Computed values

Compound; Symmetry; Functional; Remark; Magnetic moment per atom [μ_B/atom]
wurtzite InP; -; r2SCAN meta-GGA; -; 0.00
UB4; P4/mbm; r2SCAN meta-GGA; -; 0.00
YIn(AsO4)2; I-4m2; B3LYP; -; 0.00
ScRh36Sn23; R3; r2SCAN meta-GGA; -; 0.00
ZrNbC2; R-3m; r²SCAN+rVV10; -; 0.00
TbBiCl6; C2; r²SCAN+rVV10; 4f moments left out; 0.00
NaZn2InTe4; I-42m; r²SCAN+rVV10; -; 0.00
Sc3PN; Cmcm; r2SCAN meta-GGA; the magnetic order is undecided; 0.08